Calculated properties

GGA-PBE run on TaW2N3 in No. 187, (11-20) facet, 7.3 Å film finished: work function Φ = 4.47 eV
r²SCAN run on Fe2CoNiB2 in No. 42, (110) facet, 3.6 Å film finished: work function Φ = 4.37 eV